Computed values

Al<sub>2</sub>Au<sub>3</sub>Cu in Pmc2<sub>1</sub> by r²SCAN -> density 12.73 g/cm³, energy above competing phases 9 meV/atom, cohesive energy 3.87 eV/atom, states at Fermi level 0.22 per eV per atom
HgBeTe2 in P-4m2, no. 115 by r²SCAN -> density 6.76 g/cm³, energy above competing phases 57 meV/atom, cohesive energy 2.48 eV/atom
Pt<sub>2</sub>Re in P-3m1 by r²SCAN -> density 21.29 g/cm³, energy above competing phases 99 meV/atom, cohesive energy 6.37 eV/atom, states at Fermi level 0.89 per eV per atom
AlGa<sub>4</sub>ZnIr<sub>6</sub> in Immm by r²SCAN -> density 15.44 g/cm³, energy above competing phases 1 meV/atom, cohesive energy 5.48 eV/atom, states at Fermi level 0.13 per eV per atom
Ni2MnIn in Fm-3m by r²SCAN -> density 8.69 g/cm³, energy above competing phases 51 meV/atom, cohesive energy 3.93 eV/atom, states at Fermi level 0.86 per eV per atom
PrRuSi in P4/nmm by r²SCAN -> density 7.11 g/cm³, energy above competing phases -35 meV/atom, states at Fermi level 0.65 per eV per atom
W<sub>3</sub>TeS<sub>5</sub> in P321 by r2SCAN+rVV10 -> density 7.87 g/cm³, energy above competing phases 26 meV/atom, cohesive energy 5.52 eV/atom
ZnRa<sub>2</sub>TeO<sub>6</sub> in P-3m1 by r²SCAN -> density 8.45 g/cm³, energy above competing phases 9 meV/atom, cohesive energy 4.50 eV/atom